First-principles data

Compound & Symmetry & System & experimental value & Method & Result \\
\hline
NbW$_{2}$MoS$_{8}$ & P3m1, trigonal & +1.6% biaxial strain in the (0001) plane & - & PBE+D3(BJ) & unit-cell edge length a 3.238 angstrom; c lattice constant 23.93 angstrom; density ρ 6.214 g/cm^3; mean nearest-neighbour distance 2.430 angstrom; shortest S nearest-neighbour distance 2.419 angstrom; longest S–X distance (X = first-shell neighbor) 2.451 angstrom \\
Al2B4N5As & Cm & - & - & r²SCAN+rVV10 & unit-cell edge length a 14.51 angstrom; b-axis lattice constant 2.597 angstrom; c lattice constant 8.564 angstrom; density ρ 2.693 g/cm^3; mean nearest-neighbour distance 1.556 angstrom; angle between the a and c axes of the conventional cell 112.3 deg \\
AlB$_{3}$N$_{2}$P$_{2}$ & P3m1, trigonal & +2.4% biaxial strain in the (0001) plane & - & r²SCAN+D3(BJ) & unit-cell edge length a 2.666 angstrom; c lattice constant 14.75 angstrom; density ρ 2.731 g/cm^3; mean nearest-neighbour distance 1.861 angstrom; shortest P nearest-neighbour distance 2.012 angstrom; longest P–X distance (X = first-shell neighbor) 2.038 angstrom \\
FeMn3Zn4 & P4/mmm & +3% biaxial strain in the (001) plane & - & DFT (PBEsol) & unit-cell edge length a 5.438 angstrom; c lattice constant 3.443 angstrom; density ρ 7.863 g/cm^3; mean nearest-neighbour distance 2.576 angstrom; shortest Mn nearest-neighbour distance 2.581 angstrom; longest Mn–X distance (X = first-shell neighbor) 2.719 angstrom \\
ordered W$_{0.25}$Mo$_{0.75}$SSe & P3m1, trigonal & +2.4% biaxial strain in the (0001) plane & - & PBE+D3(BJ) & unit-cell edge length a 3.289 angstrom; c lattice constant 24.64 angstrom; density ρ 6.586 g/cm^3; mean nearest-neighbour distance 2.473 angstrom; shortest Mo nearest-neighbour distance 2.423 angstrom; longest Mo–X distance (X = first-shell neighbor) 2.538 angstrom \\
MoCrO$_{6}$ & Amm2, orthorhombic & -1.5% biaxial strain in the (001) plane & - & DFT (r2SCAN) & unit-cell edge length a 6.743 angstrom; b-axis lattice constant 5.701 angstrom; c lattice constant 5.847 angstrom; density ρ 3.604 g/cm^3; mean nearest-neighbour distance 1.682 angstrom; shortest Cr nearest-neighbour distance 1.590 angstrom \\
Ag$_{5}$Pb$_{2}$O$_{6}$ & P$\bar{3}$1m, trigonal & - & a = 5.932, c = 6.41 Å & DFT (PBE) & unit-cell edge length a 6.056 angstrom; c lattice constant 6.502 angstrom; density ρ 8.440 g/cm^3; mean nearest-neighbour distance 2.184 angstrom; shortest Ag nearest-neighbour distance 2.129 angstrom; longest Ag–X distance (X = first-shell neighbor) 2.333 angstrom \\
WRu$_{3}$O$_{8}$ & P2/m, monoclinic & +1.5% biaxial strain in the (001) plane & - & DFT (r2SCAN) & unit-cell edge length a 4.652 angstrom; b-axis lattice constant 3.100 angstrom; c lattice constant 9.003 angstrom; density ρ 7.865 g/cm^3; mean nearest-neighbour distance 1.935 angstrom; shortest O nearest-neighbour distance 1.900 angstrom \\